DFT results

| Compound | Space group | Theory | Compression modulus [GPa] |
|---|---|---|---|
| BaCaO4 | C2/m | r²SCAN | 77 |